First-principles data

Task: estimate the DD-PBE0 + transition-state theory with r2SCAN prefactors result for an O vacancy in amorphous InGaZnO4 of low density (5.24 g/cm³) (168-atom sample no. 3) (remark: a learned potential made the glass; not checked against measurements; corrected for the glass's own relaxation).
Answer: activation energy for defect diffusion (charge +2, 100–400 °C) 1.67 eV and lg(D<sub>0</sub> / cm² s⁻¹), charge state +2, Arrhenius fit over 100–400 °C -0.2